First-principles data

Crystal & Space group & System & Theory & Result \\
\hline
bixbyite indium oxide & Ia$\bar{3}$, cubic & $\mathrm{Ga_{In}}$-$\mathrm{V_{O}}$ complex, charge +2, on the In site with 6 O at 2.13 to 2.23 Å, atom: In with 5 O at 2.10 to 2.16 Å, 2.4 Å from the defect & r²SCAN & Bader charge of In (ground state) 1.87 e; change in the Bader charge of In (from the perfect crystal) -0.07 e \\
IGZO & P2/m, monoclinic & point defect $\mathrm{Mg_{Zn}}$, 0 charge state, Ga and Zn arranged in ordered rows & r²SCAN & Bader charge of In (one atom 3.6 Å from the defect's centre) 1.93 e \\